According to r²SCAN, KScHf2O6 in Amm2, #38 (pressurized to 10 GPa) has a cell length a of 8.027 Å, a b of 5.564 Å, a length of lattice vector c of 5.756 Å, a ρ of 6.937 g/cm3, a mean NN distance of 2.063 Å and a shortest Sc–neighbor distance in the first coordination shell of 1.985 Å.

At the PW91 level, MnTe in P63/mmc (remark: not the ground state) shows a total magnetic moment per atom of 1.88 μ_B/atom.

At the PET-OMat-S (machine-learned potential) level, La2AuZn in P4/mmm (+2.4% biaxial strain in the (001) plane) shows a volume per atom of 27.3 A^3/atom.

According to r²SCAN, TiSn3S4Se4 in Cm has a volume per atom of 24.7 A^3/atom.